Simulation summary

Compound  Symmetry  Case  Functional  Remark  Result
BaSrSb4O12  P2/m, #10  -2.25% isotropic strain within the (001) plane  HSE06@PBE  -  theoretical smallest valence-to-conduction band gap at the same k-point 4.976 eV
Ga2AlP3  I-4m2, #119  -  r2SCAN+D3(BJ)  -  atomic volume 20.3 Å³/atom
CdInS2Cl  P2/m  -  PET-MAD-S 1.6 (machine-learned potential)  -  ΔH_f -0.79 eV per atom
Ge2SiC  P-6m2, #187  P = 1.5 GPa  GFN1-xTB (tight binding)  without LO-TO splitting  highest optical phonon frequency at Γ 558 1/cm